With GGA-PBEsol, we obtain for In$_2$GaAlO$_6$ [Cm, no. 8] a mean interatomic distance between gallium and its 4 nearest neighbouring atoms of 1.940 angstrom and a mean interatomic distance between indium and its 4 nearest neighbouring atoms of 2.104 angstrom.
Calculations on SnSiO$_4$ [I4$_1$md, no. 109] with GGA-PBEsol yield a bulk modulus of 216 GPa.
Calculations on the (100) surface of MnP-type IrSi [Pnma] (5.5 Å film) with rev-vdW-DF2 (remark: doubtful: it includes the strain energy of another functional's geometry) yield a surface energy σ of 2.9 J/m^2.
Calculations on trigonal WNbSeSTe2 [P3m1, #156] with rVV10 (remark: doubtful: the cell and its end members may not have kept one structure) yield an energy relative to the composition-weighted average of WNbS$_2$Te$_2$ and WNbSe$_2$Te$_2$ in their P3m1 forms of 12.85 meV per atom.
With GGA-PBE, we obtain for a (010)-oriented surface of HfZrSi$_2$ [P2$_1$/m, no. 11] (3.8 Å film) an average nearest-neighbor distance ⟨d$_{NN}$⟩ of 2.579 angstrom, a slab thickness between the outermost nuclei of 2.137 angstrom and a shortest interatomic distance d$_{min}$ of 2.435 angstrom.
As measured, undoped AlN (2H, P63mc) has a band gap of 6.2 eV (direct). With B3LYP, we obtain for the neutral nitrogen vacancy in layered hexagonal aluminum nitride (32-atom cell) a calculated largest energy gap near the Fermi level of 2.841 eV and a calculated ε(lowest unoccupied) − ε(highest occupied) of 0.000 eV.
Calculations on Cs2PbSnBr3Cl3 [Cmmm] with LDA+SOC (remark: doubtful: it includes the strain energy of another functional's geometry) yield an energy relative to the composition-weighted average of Cs$_2$PbSnBr$_6$ and Cs$_2$PbSnCl$_6$ in their P4/mmm forms of 2.633 meV per atom.
With r2SCAN meta-GGA, we obtain for a (010)-oriented surface of In$_2$GaAsP$_2$ [Cc, no. 9] (18.5 Å film) a VBM depth below vacuum of 5.4 eV.
Calculations on a (111)-oriented surface of Cs$_2$ZrI$_6$ (cesium zirconium iodide) [Fm$\bar{3}$m, no. 225] (6.7 Å film) with GGA-PBEsol yield a VBM depth below vacuum of 5.7 eV.
With PBE+D3(BJ), we obtain for an isolated sheet of In$_2$TeSe [R3m, no. 160] (2 layers) an average nearest-neighbor distance ⟨d$_{NN}$⟩ of 2.747 angstrom, a distance between the outermost atomic planes of 13.99 angstrom and an average interlayer spacing of 8.517 angstrom.
Calculations on a neutral Sn-on-Pb antisite (8-fold site) in Pb3Ti2SnO9 [P4mm] (30-atom cell, from the pure elements) with GGA-PBEsol yield an E$_{form}$ of 0.2 eV.
Calculations on a (100) slab of W$_3$Mo$_2$ (about 13 Å thick ({211} on the underlying cubic axes)) with r²SCAN+rVV10 yield a N(E) within ~0.2 eV of E$_F$ of 0.705 states/eV per atom.